Computed values

We ran r2SCAN+rVV10 on layered hexagonal AlN co-doped with 12.5 cat% Ga and 12.5 cat% La, held flat (no applied stress, one SQS realization with cell contents Al36Ga6La6N48) and found that its effective coordination number of nitrogen is 3.7 and its mean bond length around N is 1.945 Å. When layered hexagonal AlN co-doped with 25 cat% Be and 25 cat% Sn, held flat (no applied stress, one SQS realization with cell contents Al24Be12Sn12N48) is calculated with r2SCAN+rVV10, the effective coordination number of nitrogen is 3.4 and the mean bond length around N is 1.887 Å. When layered hexagonal AlN co-doped with 8.33 cat% Ca and 8.33 cat% Hf, held flat (epitaxial constraint: wurtzite-phase (0001), biaxial strain -2%, single quasirandom configuration, Al40Ca4Hf4N48) is calculated with r2SCAN+rVV10, the effective coordination number of nitrogen is 3.1 and the mean bond length around N is 1.815 Å. We ran r2SCAN+rVV10 on zinc blende GaN with Be on 25% of the cation sites and Si on 25% of the cation sites (stress-free, one quasi-random Ga24Be12Si12N48 cell) and found that its effective coordination number of nitrogen is 3.7 and its mean bond length around N is 1.831 Å. When layered hexagonal (held flat) GaN with Be on 25% of the cation sites and Sn on 25% of the cation sites (stress-free, one quasi-random Ga24Be12Sn12N48 cell) is calculated with r2SCAN+rVV10, the effective coordination number of nitrogen is 3.0 and the mean bond length around N is 1.877 Å. When layered hexagonal AlN co-doped with 16.7 cat% Ca and 16.7 cat% Si, held flat (epitaxial constraint: wurtzite-phase (0001), biaxial strain 0%, single quasirandom configuration, Al32Ca8Si8N48) is calculated with r2SCAN+rVV10, the effective coordination number of nitrogen is 3.1 and the mean bond length around N is 1.816 Å.